α-quartz SiO2(10-10) with 7.6 vicinal silanols per nm², etch step (*O)3Si(OH) + HF(g) → (*O)3SiF + H2O(g) (HF replacing OH, with a neighbouring group of the surface as the proton's relay), 1.31 nm² supercell; HSE06-D3(BJ)//r²SCAN+rVV10; computed gap of the thin slab with its surface states (before the step): 7.54 eV; highest occupied level of the slab (before the step, relative to vacuum): -9.41 eV; lowest unoccupied level of the slab (before the step, relative to vacuum): -1.87 eV; computed gap of the thin slab with its surface states (after the step, with any gaseous product gone): 7.33 eV; highest occupied level of the slab (after the step, with any gaseous product gone, relative to vacuum): -9.11 eV; lowest unoccupied level of the slab (after the step, with any gaseous product gone, relative to vacuum): -1.78 eV
cubic Rh [Fm$\bar{3}$m, no. 225], substitutional Bi (Rh site) at the 1/2⟨110⟩ dislocation of 60° character, 1/2⟨110⟩(111) slip system, dislocation line along ⟨110⟩, one defect every 8.0 Å along the dislocation; r²SCAN on PBEsol geometries (remark: this method missed its lab check in other metals); binding energy to the dislocation (positive if they attract): 0.95 eV
amorphous Ga-Zn oxide (Ga:Zn = 2:1), Ga atom (bonded to 4 O; to 5 O without the defect; 2.21 Å from the defect) at an O vacancy holding two H (charge 0; as two H on metals; the missing O was bonded to 3 Ga; nearest metals Ga at 1.6 Å, Ga at 2.2 Å, Ga at 3.1 Å, Zn at 3.2 Å and Ga at 3.3 Å); r2SCAN (remark: not checked against measurements; a learned potential made the glass; with the core hole its sign may differ); initial-state Ga 1s binding-energy shift (relative to its element's mean in the defect-free film): 0.34 eV; initial-state Ga 1s binding-energy shift (relative to the same atom without the defect): 0.36 eV
bare a-InGaZnO$_4$ surface, surface O atom (bonded to Ga, and to Mo of the adsorbate; 0.2 Å below the adsorbate-free surface's top heavy atom) beside intact adsorbed MoF6, 0.86 nm⁻² coverage; r²SCAN on r²SCAN+rVV10 geometries (remark: one small patch, and a learned potential made the glass; partly dissociated, with a bond stretched by over 18%; a bond of the surface opens; less sure, as electrons probably drifted into a level that the hole pulls down); Bader charge of O (with the core hole, counting its charge): -0.63 e
H-terminated Si$_{0.5}$Ge$_{0.5}$(100)-(2×1) (one H per dimer atom), reaction Ge-H* + Si2H6 → Ge-SiH3* + SiH4, 1.22 nm² supercell, gas pressure 10 Pa; transition-state theory on r²SCAN+rVV10 (remark: this method missed its lab check on sticking probabilities; one random arrangement of the alloy; with estimated vibrations); log10 of the prefactor of the reaction from the adsorbed state in s⁻¹ (250 °C): 12.5; log10 of the rate constant of the reaction from the adsorbed state in s⁻¹ (250 °C): -7.3
bare W(110) surface, reaction Mo(CO)6 → Mo(CO)5* + CO* at a full inhibitor layer of butyl(dimethylamino)dimethylsilane (bound by SiMe2(nBu)(NMe2) → SiC8H20N* + ½ H2; 2.0 per nm²), less one molecule per cell,, 1.48 nm² supercell, gas pressure 10 Pa; transition-state theory on r²SCAN+rVV10 (remark: not checked against measurements; from a constrained structure, not a true saddle; its electronic state is in doubt; with estimated vibrations); log10 of the net rate per site in s⁻¹, ignoring competing reactions (150 °C): 4.2; log10 of the net rate per site in s⁻¹, ignoring competing reactions (250 °C): 4.2; log10 of the net rate per site in s⁻¹, ignoring competing reactions (350 °C): 4.1
corundum (Al$_2$O$_3$), complex of O-site N and Al-site C, charge -2, atom: C with 1 N at 1.22 Å, part of the defect; PBEsol ΔSCF on r²SCAN geometries (remark: such values missed their lab check; less sure, as charge may have moved towards the hole); core-level C 1s binding-energy shift (relative to C on Al's site at charge +1): -6.72 eV
Zr at the bcc Mo Σ3(110) twist grain boundary, solute concentration at the boundary of 1 atom/0.84 nm²; RPBE (remark: only its sign in r2SCAN was checked against measurements); Rice-Wang change in the work of separation per solute atom (negative if embrittling) (solute at its most stable site on either fracture surface): -0.93 eV